Task: estimate the r2SCAN+rVV10 result for Mo2TeSe3 [P-6m2].
Answer: volume 22 Å³/atom

Q: What does r2SCAN with spin–orbit coupling give for Tl2GeCl2F4 [C2/m]?
A: The r2SCAN gap with the coupling is 3.90 eV.

Q: What does r²SCAN give for Ni2ScCaAs2 [P6_3/mmc]?
A: The nearest neighbours (Ni–As) is 2.38 Å, the nearest neighbours (Sc–Ni) is 2.69 Å and the nearest neighbours (Ca–As) is 3.07 Å.

Task: estimate the r2SCAN+U result for SnMnGeO5 [C2/c].
Answer: mean Bader basin volume (Mn) 11.6 Å³, mean Bader basin volume (Sn) 9.7 Å³, mean Bader basin volume (Ge) 7.8 Å³ and mean Bader basin volume (O) 13.8 Å³